Computed values

formula, symmetry, case, experiment, theory, remark, calculated band gap Eg [eV]
SrCu2S2, I4/mmm, "(100) face, 11.2-Å-thick slab", -, r2SCAN0, -, 1.83
MoFeP, Pnma, "(001) face, 13.3-Å-thick slab", -, DFT (PBEsol), doubtful, 0.00
cesium magnesium chloride, -, "thin film exposing the (11-20) face, roughly 7 angstroms thick, using the ordered phase's crystallographic axes", -, PBE0@PBE, -, 6.74
GeSiO4, Pc, "(010) face, 7.1-Å-thick slab", -, DFT (PBE), -, 2.96
CsRb3, Fm-3m, -, -, revPBE, -, 0.00
In2SeS, Cm, -, -, PBE+D3(BJ), -, 0.78
NaBiSO, I41md, -, -, PBE+D3(BJ), -, 0.45
SiGeCO6, P2, -, -, revPBE+D3(BJ), -, 4.32
TaW, Cmmm, -, -, DFT-LDA, -, 0.00
YSc2InN4, I-4m2, "(100) face, 6.9-Å-thick slab", -, RPBE, -, 0.95
Ta2O5, Cmmm, "(010) surface, 19.7 Å film", bulk Ta2O5 (phase not stated): band gap 3.85 eV (crystalline), PBE0@PBE, -, 3.47
LiBaBi, P-62m, -, -, revTPSS, -, 0.51
TiBr2Cl2, C2, -, -, GW (G₀W₀@PBE), -, 3.88
Al2GeSiO7, Cm, "(010) face, 7.8-Å-thick slab", -, HSE06@PBE, -, 4.74
WPO5, P4/nmm, -, -, DFT (PBEsol), -, 0.00
cubic diamond (carbon), -, "(110) face, H-terminated 13.8 Å slab", "bulk C (diamond, Fd-3m): band gap 5.45 eV", vdW-DF-cx, doubtful, 3.05